Computed values

1. CrBrCl$_{2}$ in #12: r2SCAN+rVV10 density 3.57 g cm⁻³, energy relative to competing phases 1 meV/atom, E$_{coh}$ 3.38 eV per atom